Q: What does PBEsol give for the (20-21) hexagonal La4Cu3In5 surface [P-6m2]?
A: The γ_surf is 0.86 J m-2.